Computed values

a-InGaO (In:Ga = 1:1), metal with a share of the trapped electrons at interstitial H (charge -1; with two electrons trapped on metals); HSE06 on r²SCAN geometries (remark: such values missed their lab check; a learned potential made the glass; some sites may ionize in a larger cell; most sites include a lasting rearrangement of the glass; most sites are probably less stable than at charge +1); mean absolute ⁷¹Ga quadrupolar coupling constant C_Q over 11 sites where that atom is Ga 19.2 MHz; ⁷¹Ga nuclear quadrupole coupling constant C_Q (smallest absolute value, 11 sites with Ga in that position) 9.0 MHz; maximum absolute ⁷¹Ga quadrupolar coupling constant C_Q among 11 sites where that atom is Ga 30.9 MHz; 1σ dispersion of the absolute quadrupole coupling constant C_Q of gallium-71 over 11 sites occupied by gallium 6.7 MHz